Simulation summary

thermal ALD of CoSi2 on Si-terminated CoSi2(111) from Co(iPr-amd)2, then SiHCl3, then H2, doses: 10 Pa for 2 s then 100 Pa for 10 s then 100 Pa for 10 s, with 5 s purges, iPr-amd: N,N'-diisopropylacetamidinate
functional: a mean-field microkinetic model on rev-vdW-DF2 (worse than guessing on published processes)
remark: this model missed its lab check; growth from the precursor alone may be false; the precursor already loosens a ligand as it lands; the model has no sink for the precursor's carbon, so any that stays limits growth; saturation is unsure, as dense layers rebuild the surface; no growth of CoSi2, with solid C favoured; that may be false, as this functional puts deposition too far uphill
net Co deposition per ALD cycle at 100 °C: 0.0076 atoms/nm²
net Co deposition per ALD cycle at 200 °C: 0.015 atoms/nm²
net Si deposition per ALD cycle at 200 °C: 0.022 atoms/nm²

cobalt thermal ALD on Co(0001), precursor Co(CO)3(NO), second reactant O2, third reactant NH3, doses: 10 Pa for 2 s then 100 Pa for 10 s then 100 Pa for 10 s, with 5 s purges
functional: a mean-field microkinetic model on RPBE//rev-vdW-DF2 (worse than guessing on published processes)
remark: this model missed its lab check; the model has no sink for the precursor's carbon, so any that stays limits growth; self-limited growth, with solid Co3O4 favoured
net Co deposition per ALD cycle at 200 °C: 0.24 atoms/nm²

thermal ALD of CoSi on Co/Si-terminated CoSi(100) from Co(iPr-amd)2, then SiH4, then H2, doses: 10 Pa for 2 s then 100 Pa for 10 s then 100 Pa for 10 s, with 5 s purges, iPr-amd: N,N'-diisopropylacetamidinate
functional: a mean-field microkinetic model on rev-vdW-DF2 (worse than guessing on published processes)
remark: this model missed its lab check; growth from the precursor alone may be false; the precursor already loosens a ligand as it lands; the model has no sink for the precursor's carbon, so any that stays limits growth; self-limited growth, off the film's composition, with solid Si3N4 favoured; growth that counts as self-limited may still rise with the dose
net Co deposition per ALD cycle at 200 °C: 3.0 atoms/nm²
net Si deposition per ALD cycle at 200 °C: 6.1 atoms/nm²